DFT results

We ran r2SCAN+rVV10 on NiZnAsBr (Pm, #6) and found that its formation energy from the elements is -0.52 eV atom⁻¹. When Ir3Pt2P2 (I41/amd, #141) is calculated with r2SCAN+rVV10, the formation energy from the elements is -0.41 eV atom⁻¹. We ran r2SCAN on Lu2AlWN5 (P21/c, #14) (without spin polarization) and found that its formation energy from the elements is -1.38 eV atom⁻¹. We ran r2SCAN+rVV10 on Ga5BiP4 (P3m1, #156) and found that its formation energy from the elements is -0.35 eV atom⁻¹. We ran r2SCAN+rVV10 on BiGeTe3 (R-3) and found that its formation energy from the elements is -0.19 eV atom⁻¹. When Mo2O5 (molybdenum pentoxide) (C2/c, #15) is calculated with HSE06, the formation energy from the elements is -1.87 eV atom⁻¹. When Ta2Bi2O (P1, #1) is calculated with r2SCAN+rVV10, the formation energy from the elements is -0.80 eV atom⁻¹. When BiRu2O5 (P21, #4) is calculated with r2SCAN+rVV10, the formation energy from the elements is -1.13 eV atom⁻¹. We ran r2SCAN on InW3O9 (P-3m1, #164) and found that its formation energy from the elements is -2.08 eV atom⁻¹. When HoTi2Al (I4/mmm, #139) is calculated with r2SCAN, the formation energy from the elements is -0.21 eV atom⁻¹. When MnFeSe2I (P-1, #2) is calculated with r2SCAN+rVV10, the formation energy from the elements is -0.58 eV atom⁻¹. We ran SCAN on CsHg2O2 (P-1, #2) and found that its formation energy from the elements is -0.73 eV atom⁻¹. We ran r2SCAN on MgScHfTiO6 (R3) and found that its formation energy from the elements is -3.44 eV atom⁻¹. When Zr5O3 (Cmc21, #36) is calculated with r2SCAN, the formation energy from the elements is -2.20 eV atom⁻¹. When Zr3Co (Cmcm, #63) is calculated with PBEsol, the formation energy from the elements is -0.23 eV atom⁻¹. We ran r2SCAN+rVV10 on Cu3SF (P1, #1) and found that its formation energy from the elements is -0.63 eV atom⁻¹. We ran HSE06+D3 on In2Ge3Sb2 (Pc, #7) and found that its formation energy from the elements is 0.00 eV atom⁻¹. When Ru3Si (P21/m, #11) is calculated with r2SCAN, the formation energy from the elements is -0.30 eV atom⁻¹. When Hf2WO7 (P-1, #2) (without spin polarization) is calculated with r2SCAN+rVV10, the formation energy from the elements is -3.20 eV atom⁻¹. When Sb2SiSe5 (C2/m, #12) is calculated with r2SCAN+rVV10, the formation energy from the elements is -0.34 eV atom⁻¹. When MnFeGe2 (Pmn21, #31) is calculated with r2SCAN, the formation energy from the elements is -0.01 eV atom⁻¹. When Mn5Pd2Au (P4/mmm, #123) is calculated with r2SCAN, the formation energy from the elements is -0.35 eV atom⁻¹. We ran r2SCAN on Zn2AuInO4 (R3m, #160) and found that its formation energy from the elements is -1.41 eV atom⁻¹. We ran r2SCAN on Nb2CS (Pmmn) (no spin) and found that its formation energy from the elements is -0.85 eV atom⁻¹. When Sr2GeS4 (Fd-3m) is calculated with r2SCAN, the formation energy from the elements is -1.42 eV atom⁻¹. When BaGa2MoS6 (Pc) is calculated with r2SCAN, the formation energy from the elements is -1.23 eV atom⁻¹. We ran r2SCAN on YIn3N4 (P2/m) and found that its formation energy from the elements is -0.36 eV atom⁻¹. When CuAu-I-type Ga2SbAs is calculated with r2SCAN+rVV10, the formation energy from the elements is -0.29 eV atom⁻¹. We ran r2SCAN on Na4Li7Cu3SiTe9 (C2221, #20) and found that its formation energy from the elements is -0.79 eV atom⁻¹. We ran r2SCAN+rVV10 on C6Te2F12 (P21/c, #14) and found that its formation energy from the elements is -1.32 eV atom⁻¹. We ran r2SCAN on Zr7B3 (R-3m, #166) and found that its formation energy from the elements is -0.46 eV atom⁻¹. We ran r2SCAN on L12 FeNi3 (Pm-3m, #221) and found that its formation energy from the elements is -0.13 eV atom⁻¹.